MgAu8 [C2/m], (001) surface by the study of adsorption in BEEF-vdW (on RPBE's structures) -> σ_BEEF-vdW(ΔE_ads(O)) 0.24 eV